Calculated properties

When NiAu2InO6 (space group C2/c) is calculated with r2SCAN+U and HSE06, the static dielectric constant κ is 11.5.
When δ′-NbN is calculated with r²SCAN, the rms vibrational amplitude of niobium along a single axis at T = 0 K is 0.028 angstrom and the rms vibrational amplitude of nitrogen along a single axis at T = 0 K is 0.049 angstrom.
When ZnW2O6 (space group Cc) is calculated with r2SCAN+U and PBEsol+U, the highest longitudinal-optic (LO) polar mode frequency is 883 cm⁻¹.
We ran r²SCAN on SrLu2O4 (space group Fd-3m) (at 600 K) and found that its 50% thermal conductivity accumulation frequency is 45 cm⁻¹ and its 90% thermal conductivity accumulation frequency is 124 cm⁻¹.
We ran r²SCAN on ZrS2 (space group P21/m) and found that its rms vibrational amplitude of zirconium along a single axis at T = 298 K is 0.079 angstrom and its rms vibrational amplitude of sulfur along a single axis at T = 298 K is 0.084 angstrom.
When Ga3InO6 (space group P-1) (absolute temperature 300 K) is calculated with r²SCAN, the lattice thermal conductivity (k_L) is 12 W/m-K, the κ_lat without phonon-isotope scattering is 12 W/m-K, the phonon thermal conductivity κ_ph in grains of size 100 nm is 6.4 W/m-K, the lattice component of thermal diffusivity is 4.3 mm²/s, the isochoric heat capacity per unit volume is 2.73 MJ/(m³ K) and the heat-capacity-weighted anharmonic phonon linewidth as a percentage of frequency is 1.4.
We ran HSE06 with spin–orbit coupling on holes in AgSnAsTe3 (space group P21/m) and found that its maximum power factor per unit relaxation time (PF/τ) at 300 K is 19 ×10¹⁰ W/(m K² s), its maximum power factor per unit relaxation time (PF/τ) at 600 K is 31 ×10¹⁰ W/(m K² s) and its maximum power factor per unit relaxation time (PF/τ) at 900 K is 39 ×10¹⁰ W/(m K² s).
We ran HSE06 with spin–orbit coupling on electrons in Bi4V2O11 (space group Cm) and found that its maximum power factor per unit relaxation time (PF/τ) at 300 K is 5.9 ×10¹⁰ W/(m K² s), its maximum power factor per unit relaxation time (PF/τ) at 600 K is 11 ×10¹⁰ W/(m K² s) and its maximum power factor per unit relaxation time (PF/τ) at 900 K is 14 ×10¹⁰ W/(m K² s).
We ran r²SCAN on Ca4SrS5 (space group C2/m) (absolute temperature 600 K) and found that its median mean free path of heat-carrying phonons is 16 nm, its v_median of heat-carrying phonons is 3.1 km/s and its median heat-carrier lifetime is 4.9 ps.
We ran r2SCAN+rVV10 on InGeTe3 (space group R-3) and found that its phonon cutoff frequency is 285 cm⁻¹, its phonon band center is 115 cm⁻¹, its Debye temperature θ_D from the average phonon frequency is 221 K, its maximum phonon gap is 47 cm⁻¹, its zero-point energy correction is 21.4 meV/atom and its c_v at 298 K is 0.211 J g⁻¹ K⁻¹.
We ran PBEsol+U on CrAuS2 (space group R-3m) (remark: without LO-TO splitting) and found that its highest optical phonon frequency at Γ is 433 cm⁻¹.
We ran r2SCAN+rVV10 on I-WCu2S4 (absolute temperature 300 K) and found that its a-axis lattice thermal conductivity of a single 100 nm grain is 6.4 W/m-K, its grain-interior phonon thermal conductivity parallel to b at 100 nm grain size is 6.4 W/m-K and its phonon thermal conductivity in the c direction inside one 100 nm grain is 0.83 W/m-K.